Simulation summary

Task: estimate the HISS result for interstitial H near the interface of Al2O3 on In-terminated InAs(001) (2.1 Å into the InAs from interface 2, the lower cation-terminated (001) face of InAs against Al2O3, bonded to 1 As at charge +1, bonded to 1 In at charge -1) (remark: one site in one model; one charge is only metastable; includes a wider rearrangement of the stack; not converged with the cell's size; a charge may be bound only by the small cell; the same calculation in HSE06 missed its lab check).
Answer: thermodynamic charge-state transition energy (+1/0) from the valence band top of InAs 1.23 eV